Simulation summary

a-As2Se3, reaction As-Se + HCl → As-Cl + H-Se of one molecule with one As-Se bond, at one 2.42 Å bond picked for a low transition state, with the attacked As bonded to 3 Se, and the leaving Se to 2 As at an angle of 105° to the bond, at the transition state | r2SCAN+rVV10 (remark: a learned potential made the glass; the attacked bond doesn't fully break) | imaginary wavenumber with the rest of the glass held still: 134 cm-1 | distance from the attacked As to the leaving Se: 2.63 Å | distance from the attacked As to the molecule's Cl: 3.05 Å | distance from the molecule's Cl to the transferred H: 2.10 Å | distance from the leaving Se to the transferred H: 1.53 Å
self-supported h-BN sheet one atomic layer thick, one impact of a neutral 5 eV O atom, incident along the normal, aimed at a point 0.1 Å from the highest B atom, on a line that passes 0.10 Å from B at the top and 1.38 Å from N at the top, slab at 0 K, depths below the host's highest atom, negative above it | r2SCAN molecular dynamics (remark: the total energy wasn't well conserved; one trajectory, not a mean) | gain in potential energy (at 112.4 fs): 1.99 eV
reaction Ru(acac)3* → Ru(acac)2* + acac* on Al-terminated RuAl(100) precovered with 14.9 Al per nm², 1.61 nm² cell, acac: acetylacetonate | r2SCAN+rVV10//rev-vdW-DF2 (remark: the same calculation in rev-vdW-DF2 missed its lab check on clean surfaces' barriers; the layer is metastable) | activation barrier from the adsorbed reactant: 0.36 eV | energy of the transition state relative to the gas-phase reactant: -3.72 eV
*IrCl(CO)3 → *Ir(CO)3 + *Cl on C2H5*-precovered Ir(111), 3.9 C2H5* nm⁻², 1.03 nm² cell | rev-vdW-DF2 (remark: the saddle has no imaginary mode on a rigid slab) | Ir-Cl distance in the transition state (breaking bond): 2.75 Å | net Bader charge on the adsorbate in the transition state: -0.66 e | zero-point correction to the forward barrier: -0.01 eV
reaction Ru(cymene)(tmm)* + O* → Ru(tmm)* + cyclo[C(CH(CH3)2)CH(O)CHC(CH3)CHCH]* on Ru(0001) precovered with 7.5 O per nm², 1.59 nm² cell, cymene: p-cymene, tmm: trimethylenemethane | r2SCAN+rVV10//rev-vdW-DF2 (remark: the same calculation in rev-vdW-DF2 missed its lab check on clean surfaces' barriers; only an estimate, as no saddle converged) | activation barrier from the separately adsorbed reactants: 2.62 eV
amorphous In-Ga-Zn-O (In:Ga:Zn = 2:3:1), O atom (bonded to 2 In, 1 Ga and 1 Zn; to 1 In, 1 Ga and 1 Zn without the defect; 2.62 Å from the defect) at interstitial H (charge -1; as H on metal; nearest metals In at 1.9 Å, In at 2.0 Å, Ga at 3.0 Å, Ga at 3.2 Å and In at 3.4 Å) | HSE06 on r2SCAN geometries (remark: such values missed their lab check; a learned potential made the glass; the structure isn't a minimum in HSE06; usually not the lowest form at this charge) | quadrupole coupling C_Q of ¹⁷O: 3.09 MHz
initially clean Rh(100) after adsorption of 10.5 N atoms per nm², reaction 1/2 N2(g) → N(surface), 1.15 nm² cell | rev-vdW-DF2//r2SCAN+rVV10 (remark: r2SCAN+rVV10 missed its lab check; a rebuilt layer, which a real surface needn't reach; r2SCAN+rVV10's magnetism here may be an artefact) | mean reaction energy (from zero up to this coverage): -0.08 eV | mean reaction energy (from 7.0 per nm² up to this coverage): 0.86 eV
GaAs (gallium arsenide) (F-43m), ordered alloy with N on 1 of 8 As sites, neutral Ga8As7N cell of symmetry F-43m, in tension along [111], other stresses relaxed | HSE06 on r2SCAN geometries (remark: the structure may change to another form before the highest stress; on a coarse k-mesh that may miss the band edges) | band gap (from the highest filled to the lowest empty level, so zero if the guest adds carriers, at r2SCAN's highest stress): 0.00 eV